monoclinic LiB$_3$O$_5$ (space group C2)
functional: the Bethe-Salpeter equation (on r²SCAN's bands)
BSE binding energy of the lowest singlet exciton: 1.118 eV
energy separation from S$_1$ to the first bright excitonic state: 0.000 meV
total oscillator strength density of the lowest-lying bright exciton: 0.54 per nm³
f$_{osc}$ (first bright exciton, optimal polarization): 1.6 per nm³
singlet–triplet exchange splitting of the lowest exciton: 119.0 meV

orthorhombic Be$_2$(CO$_3$)F$_2$ (space group Pba2)
functional: the Bethe-Salpeter equation (on r²SCAN's bands)
BSE binding energy of the lowest singlet exciton: 4.463 eV
energy separation from S$_1$ to the first bright excitonic state: 2070 meV
total oscillator strength density of the lowest-lying bright exciton: 4.52 per nm³
f$_{osc}$ (first bright exciton, optimal polarization): 13.6 per nm³
singlet–triplet exchange splitting of the lowest exciton: 450.3 meV

Sillén-type BaBiO2Br (space group Cmcm)
functional: the Bethe-Salpeter equation (on r²SCAN's bands)
BSE binding energy of the lowest singlet exciton: 0.779 eV
energy separation from S$_1$ to the first bright excitonic state: 445 meV
total oscillator strength density of the lowest-lying bright exciton: 1.21 per nm³
f$_{osc}$ (first bright exciton, optimal polarization): 3.6 per nm³
singlet–triplet exchange splitting of the lowest exciton: 207.2 meV

tetragonal TlAuF$_4$ (space group P4/mbm), gap: HSE06
functional: the Bethe-Salpeter equation (on r²SCAN's bands)
BSE binding energy of the lowest singlet exciton: 2.341 eV
energy separation from S$_1$ to the first bright excitonic state: 1503 meV
total oscillator strength density of the lowest-lying bright exciton: 1.04 per nm³
f$_{osc}$ (first bright exciton, optimal polarization): 1.6 per nm³
singlet–triplet exchange splitting of the lowest exciton: 459.5 meV

trigonal YF$_3$ (space group P31c)
functional: the Bethe-Salpeter equation (on r²SCAN's bands)
BSE binding energy of the lowest singlet exciton: 1.675 eV
energy difference ΔE between the first non-dark singlet state and the lowest singlet state: 0.000 meV
singlet–triplet exchange splitting of the lowest exciton: 25.0 meV

triclinic Li$_3$Al$_2$(PO$_4$)$_3$ (space group P1), gap: HSE06
functional: the Bethe-Salpeter equation (on r²SCAN's bands)
BSE binding energy of the lowest singlet exciton: 1.163 eV
singlet–triplet exchange splitting of the lowest exciton: 162.3 meV

monoclinic Nb$_2$Br$_7$F$_3$ (space group C2), gap: G0W0
functional: the Bethe-Salpeter equation (on r²SCAN's bands)
BSE binding energy of the lowest singlet exciton: 1.352 eV
energy separation from S$_1$ to the first bright excitonic state: 154 meV
energy difference ΔE between the first non-dark singlet state and the lowest singlet state: 0.000 meV
total oscillator strength density of the lowest-lying bright exciton: 0.12 per nm³
f$_{osc}$ (first bright exciton, optimal polarization): 0.4 per nm³
singlet–triplet exchange splitting of the lowest exciton: 421.4 meV

trigonal Mg$_3$As$_2$Cl$_{12}$ (space group P3), gap: HSE06
functional: the Bethe-Salpeter equation (on r²SCAN's bands)
BSE binding energy of the lowest singlet exciton: 1.714 eV
energy separation from S$_1$ to the first bright excitonic state: 240 meV
total oscillator strength density of the lowest-lying bright exciton: 0.77 per nm³
f$_{osc}$ (first bright exciton, optimal polarization): 1.2 per nm³
singlet–triplet exchange splitting of the lowest exciton: 710.1 meV

orthorhombic K$_2$TiO$_3$ (space group Cmcm), gap: HSE06
functional: the Bethe-Salpeter equation (on r²SCAN's bands)
BSE binding energy of the lowest singlet exciton: 1.672 eV
energy separation from S$_1$ to the first bright excitonic state: 17 meV
total oscillator strength density of the lowest-lying bright exciton: 0.54 per nm³
f$_{osc}$ (first bright exciton, optimal polarization): 1.6 per nm³
singlet–triplet exchange splitting of the lowest exciton: 60.9 meV

monoclinic CsTl$_3$F$_4$ (space group Cm)
functional: the Bethe-Salpeter equation (on r²SCAN's bands)
BSE binding energy of the lowest singlet exciton: 0.595 eV
energy separation from S$_1$ to the first bright excitonic state: 0.000 meV
total oscillator strength density of the lowest-lying bright exciton: 1.71 per nm³
f$_{osc}$ (first bright exciton, optimal polarization): 5.1 per nm³
singlet–triplet exchange splitting of the lowest exciton: 486.2 meV

rhombohedral Na$_2$MgSc$_2$S$_5$ (space group R3m), gap: HSE06
functional: the Bethe-Salpeter equation (on r²SCAN's bands)
BSE binding energy of the lowest singlet exciton: 0.319 eV
singlet–triplet exchange splitting of the lowest exciton: 1.2 meV

elpasolite K$_2$LiAlF$_6$, gap: HSE06
functional: the Bethe-Salpeter equation (on r²SCAN's bands)
BSE binding energy of the lowest singlet exciton: 1.758 eV
energy separation from S$_1$ to the first bright excitonic state: 421 meV
total oscillator strength density of the lowest-lying bright exciton: 18.03 per nm³
f$_{osc}$ (first bright exciton, optimal polarization): 18.0 per nm³
singlet–triplet exchange splitting of the lowest exciton: 296.1 meV

PdCs2I4 (space group P4/mmm), gap: HSE06
functional: the Bethe-Salpeter equation (on r²SCAN's bands)
BSE binding energy of the lowest singlet exciton: 1.438 eV
energy separation from S$_1$ to the first bright excitonic state: 902 meV
total oscillator strength density of the lowest-lying bright exciton: 0.25 per nm³
f$_{osc}$ (first bright exciton, optimal polarization): 0.4 per nm³
singlet–triplet exchange splitting of the lowest exciton: 465.6 meV

K2LiInF6 (space group Fm-3m)
functional: the Bethe-Salpeter equation (on r²SCAN's bands)
BSE binding energy of the lowest singlet exciton: 2.170 eV
energy separation from S$_1$ to the first bright excitonic state: 434 meV
total oscillator strength density of the lowest-lying bright exciton: 6.04 per nm³
singlet–triplet exchange splitting of the lowest exciton: 470.0 meV

orthorhombic NaClO$_4$·H$_2$O (space group Pna2$_1$)
functional: the Bethe-Salpeter equation (on r²SCAN's bands)
BSE binding energy of the lowest singlet exciton: 2.391 eV
energy difference ΔE between the first non-dark singlet state and the lowest singlet state: 178 meV
singlet–triplet exchange splitting of the lowest exciton: 580.3 meV

monoclinic Lu$_2$WO$_6$ (space group P2/c)
functional: the Bethe-Salpeter equation (on r²SCAN's bands)
BSE binding energy of the lowest singlet exciton: 1.019 eV
energy separation from S$_1$ to the first bright excitonic state: 215 meV
energy difference ΔE between the first non-dark singlet state and the lowest singlet state: 5 meV
total oscillator strength density of the lowest-lying bright exciton: 0.11 per nm³
f$_{osc}$ (first bright exciton, optimal polarization): 0.3 per nm³
singlet–triplet exchange splitting of the lowest exciton: 270.8 meV

rhombohedral LuYCl$_6$ (space group R3)
functional: the Bethe-Salpeter equation (on r²SCAN's bands)
BSE binding energy of the lowest singlet exciton: 1.865 eV
energy separation from S$_1$ to the first bright excitonic state: 0.000 meV
energy difference ΔE between the first non-dark singlet state and the lowest singlet state: 0.000 meV
total oscillator strength density of the lowest-lying bright exciton: 0.12 per nm³
f$_{osc}$ (first bright exciton, optimal polarization): 0.3 per nm³
singlet–triplet exchange splitting of the lowest exciton: 270.9 meV

triclinic Al$_2$Si$_4$O$_{11}$ (space group P1)
functional: the Bethe-Salpeter equation (on r²SCAN's bands)
BSE binding energy of the lowest singlet exciton: 0.942 eV
singlet–triplet exchange splitting of the lowest exciton: 143.3 meV

orthorhombic Li$_3$VO$_4$ (space group Pmn2$_1$), gap: HSE06
functional: the Bethe-Salpeter equation (on r²SCAN's bands)
BSE binding energy of the lowest singlet exciton: 2.835 eV
energy separation from S$_1$ to the first bright excitonic state: 328 meV
total oscillator strength density of the lowest-lying bright exciton: 0.24 per nm³
f$_{osc}$ (first bright exciton, optimal polarization): 0.7 per nm³
singlet–triplet exchange splitting of the lowest exciton: 363.0 meV

hexagonal FrTaCl$_6$ (space group P6$_3$mc)
functional: the Bethe-Salpeter equation (on r²SCAN's bands)
BSE binding energy of the lowest singlet exciton: 2.390 eV
energy separation from S$_1$ to the first bright excitonic state: 659 meV
energy difference ΔE between the first non-dark singlet state and the lowest singlet state: 607 meV
total oscillator strength density of the lowest-lying bright exciton: 0.21 per nm³
f$_{osc}$ (first bright exciton, optimal polarization): 0.6 per nm³
singlet–triplet exchange splitting of the lowest exciton: 286.5 meV

Ba2SrCl6 (space group P-62m), gap: HSE06
functional: the Bethe-Salpeter equation (on r²SCAN's bands)
BSE binding energy of the lowest singlet exciton: 0.618 eV
singlet–triplet exchange splitting of the lowest exciton: 30.5 meV

monoclinic BeCO$_3$ (space group Cc)
functional: the Bethe-Salpeter equation (on r²SCAN's bands)
BSE binding energy of the lowest singlet exciton: 3.808 eV
energy separation from S$_1$ to the first bright excitonic state: 1004 meV
total oscillator strength density of the lowest-lying bright exciton: 0.14 per nm³
singlet–triplet exchange splitting of the lowest exciton: 459.7 meV

monoclinic Na$_2$ThTeO$_6$ (space group P2$_1$), gap: HSE06
functional: the Bethe-Salpeter equation (on r²SCAN's bands)
BSE binding energy of the lowest singlet exciton: 1.149 eV
singlet–triplet exchange splitting of the lowest exciton: 211.2 meV

Pb2YF7 (space group C2/c)
functional: the Bethe-Salpeter equation (on r²SCAN's bands)
BSE binding energy of the lowest singlet exciton: 0.715 eV
energy separation from S$_1$ to the first bright excitonic state: 146 meV
energy difference ΔE between the first non-dark singlet state and the lowest singlet state: 146 meV
singlet–triplet exchange splitting of the lowest exciton: 454.6 meV

H-LaBO3 (space group P21/m), gap: HSE06
functional: the Bethe-Salpeter equation (on r²SCAN's bands)
BSE binding energy of the lowest singlet exciton: 1.094 eV
energy separation from S$_1$ to the first bright excitonic state: 253 meV
total oscillator strength density of the lowest-lying bright exciton: 0.29 per nm³
f$_{osc}$ (first bright exciton, optimal polarization): 0.9 per nm³
singlet–triplet exchange splitting of the lowest exciton: 27.4 meV

orthorhombic BaPb$_2$F$_6$ (space group Immm)
functional: the Bethe-Salpeter equation (on r²SCAN's bands)
BSE binding energy of the lowest singlet exciton: 1.239 eV
energy separation from S$_1$ to the first bright excitonic state: 102 meV
total oscillator strength density of the lowest-lying bright exciton: 4.75 per nm³
f$_{osc}$ (first bright exciton, optimal polarization): 14.3 per nm³
singlet–triplet exchange splitting of the lowest exciton: 523.7 meV

tetragonal Li$_2$WO$_4$ (space group I$\bar{4}$2d), gap: G0W0
functional: the Bethe-Salpeter equation (on r²SCAN's bands)
BSE binding energy of the lowest singlet exciton: 2.672 eV
energy separation from S$_1$ to the first bright excitonic state: 298 meV
total oscillator strength density of the lowest-lying bright exciton: 0.26 per nm³
f$_{osc}$ (first bright exciton, optimal polarization): 0.8 per nm³
singlet–triplet exchange splitting of the lowest exciton: 517.7 meV

orthorhombic B$_4$O$_5$F$_2$ (space group Pna2$_1$)
functional: the Bethe-Salpeter equation (on r²SCAN's bands)
BSE binding energy of the lowest singlet exciton: 1.380 eV
energy separation from S$_1$ to the first bright excitonic state: 116 meV
energy difference ΔE between the first non-dark singlet state and the lowest singlet state: 116 meV
total oscillator strength density of the lowest-lying bright exciton: 0.64 per nm³
f$_{osc}$ (first bright exciton, optimal polarization): 1.9 per nm³
singlet–triplet exchange splitting of the lowest exciton: 176.5 meV

Hf2LuNaO6 (space group R3), gap: HSE06
functional: the Bethe-Salpeter equation (on r²SCAN's bands)
BSE binding energy of the lowest singlet exciton: 0.773 eV
energy separation from S$_1$ to the first bright excitonic state: 0.000 meV
total oscillator strength density of the lowest-lying bright exciton: 1.78 per nm³
f$_{osc}$ (first bright exciton, optimal polarization): 2.7 per nm³
singlet–triplet exchange splitting of the lowest exciton: 71.8 meV

B1 BaO, gap: G0W0
functional: the Bethe-Salpeter equation (on r²SCAN's bands)
BSE binding energy of the lowest singlet exciton: 0.354 eV
energy separation from S$_1$ to the first bright excitonic state: 202 meV
energy difference ΔE between the first non-dark singlet state and the lowest singlet state: 202 meV
singlet–triplet exchange splitting of the lowest exciton: 19.7 meV
measured: exciton binding energy = 56 meV

rhombohedral Ca$_2$ScSbO$_6$ (space group R3)
functional: the Bethe-Salpeter equation (on r²SCAN's bands)
BSE binding energy of the lowest singlet exciton: 0.677 eV
energy separation from S$_1$ to the first bright excitonic state: 341 meV
energy difference ΔE between the first non-dark singlet state and the lowest singlet state: 0.000 meV
total oscillator strength density of the lowest-lying bright exciton: 0.15 per nm³
f$_{osc}$ (first bright exciton, optimal polarization): 0.2 per nm³
singlet–triplet exchange splitting of the lowest exciton: 143.3 meV

double perovskite La$_2$MgTiO$_6$
functional: the Bethe-Salpeter equation (on r²SCAN's bands)
BSE binding energy of the lowest singlet exciton: 0.778 eV
energy separation from S$_1$ to the first bright excitonic state: 68 meV
energy difference ΔE between the first non-dark singlet state and the lowest singlet state: 0.000 meV
total oscillator strength density of the lowest-lying bright exciton: 0.23 per nm³
f$_{osc}$ (first bright exciton, optimal polarization): 0.7 per nm³
singlet–triplet exchange splitting of the lowest exciton: 115.8 meV